DFT results

| Formula | Space group | Theory | Remark | Mixing energy relative to InSn and InPb in the I-4m2 structure [meV/atom] |
|---|---|---|---|---|
| In4SnPb3 | I-42m, #121 | MACE-MPA-0 (machine-learned potential) | doubtful: the cell and its end members may not have kept one structure | -2.675 |